compound, symmetry, functional, energy above the convex hull [meV per atom], density [g cm⁻³]
triclinic potassium plutonium tin chloride (KPuSn2Cl8), P-1, r2SCAN+U, 41, 3.47